At the HSE level, ordered PbGe₀.₅Si₃.₅ in Imm2, #44 (remark: doubtful: it includes the strain energy of another functional's geometry) shows a formation energy of 0.2 eV per atom. According to PET-OMat-S (machine-learned potential), V₆Cr₃Mo in Amm2, #38 has a transverse speed of sound in a polycrystal of 2.142 km/s and an elastic Debye temperature of 307.8 K. According to GGA-PBEsol, In₃AlP₃N in Pmm2, #25 has a density of states within about 0.2 eV of the Fermi level of 0.038 states/eV per atom. According to GGA-PBEsol, TiCoIrAl in Pmmm, #47 has a formation energy of -0.7 eV per atom. At the MACE-MPA-0 (machine-learned potential) level, ZrInAl₂ in I-4m2, #119 shows a bulk modulus of 97 GPa. At the PET-OMat-S (machine-learned potential) level, ordered ZnS₀.₆Te₀.₄ in Imm2, #44 (remark: without LO-TO splitting) shows a highest zone-center phonon of 313 cm⁻¹. At the HSE06+BSE level, ferroelectric LiTaO3 in R3c (+3% uniaxial strain along [0001], other dimensions held) shows a binding energy of the lowest direct exciton of 0.579 eV and a refractive index at 589 nm with excitons of 2.346. In the lab, unstrained LiTaO3 (R3c) shows a refractive index of 2.18 (at 633 nm, zero field). At the HSE level, LaZnSbN in R3m, #160 shows a lowest optical phonon at the zone centre (negative if imaginary) of 76.85 cm⁻¹. According to rVV10, HfSSe in P-3m1, #164 has a volume of 24 Å³ per atom. At the GGA-PBEsol level, HfTa3C4 in Cmmm shows a bulk modulus of 321 GPa. According to r²SCAN, Mn₂Sb in P4/nmm, #129 (remark: not the ground state; doubtful) has a lowest optical phonon at the zone centre (negative if imaginary) of 75.28 cm⁻¹. At the GGA-PBEsol level, H4SnNBr3 in R3 shows a formation energy of -0.7 eV per atom. According to TASK, OF₂ in I4₁/amd, #141 has a calculated smallest direct gap of 4.012 eV. At the r²SCAN level, Si₄GeC₃ in P-43m, #215 (under biaxial strain of -1.6% in the (001) plane) shows a volume of 12 Å³ per atom. At the HSE level, Pb₃HgS₂Te₂ in P3m1, #156 shows a volume of 38 Å³ per atom. At the GGA-PBEsol level, GaAl4P3As2 in R3m shows a lowest optical phonon at the zone centre (negative if imaginary) of 53.14 cm⁻¹.